3C-SiC (F$\bar{4}$3m, No. 216), As$_{\mathrm{i}}$, charge state +5, free-carrier scattering neglected, defect concentration 1 × 10²⁰ cm⁻³
functional: HSE06 (partly with r²SCAN force constants) + T-matrix and Boltzmann transport
remark: the same calculation in r2SCAN missed its lab check on dopants that give free carriers; the defect's scattering is probably a little low; may not be converged in the phonon mesh
lattice thermal conductivity reduction at 300 K: 64 %
excess thermal resistivity at 300 K: 3.3 m K/kW

ZnInGaO$_4$ (zinc indium gallium oxide) (R3m, No. 160), Sc$_{\mathrm{Zn}}$, ordered structure, charge state +1, phonon-carrier scattering neglected, defect concentration 1×10²⁰ cm⁻³, directionally averaged
functional: r²SCAN + T-matrix and Boltzmann transport
remark: this method missed its lab check on dopants that give free carriers; the defect's scattering is probably a little low; the real, disordered material conducts heat much less well; probably a little high, from the phonon mesh
lattice thermal conductivity reduction at 300 K: 4.5 %
excess thermal resistivity at 300 K: 1.9 m K/kW

GaN (gallium nitride), Hg$_{\mathrm{Ga}}$, defect charge -1, conc. 1E20 cm-3, w/o free-carrier scattering, directional avg.
functional: r²SCAN + T-matrix and Boltzmann transport
remark: this method missed its lab check on dopants that give free carriers; the defect's scattering is probably a little low
lattice thermal conductivity reduction at 300 K: 62 %
excess thermal resistivity at 300 K: 6.7 m K/kW

Ge, substitutional vanadium atom, defect conc. 1E20/cm3, q = -1, 2 unpaired e⁻, excl. free-carrier scattering
functional: r²SCAN + T-matrix and Boltzmann transport
remark: this method missed its lab check on dopants that give free carriers; leaves out scattering by the defect's spin or reorientation
lattice thermal conductivity reduction at 300 K: 36 %
excess thermal resistivity at 300 K: 9.2 m K/kW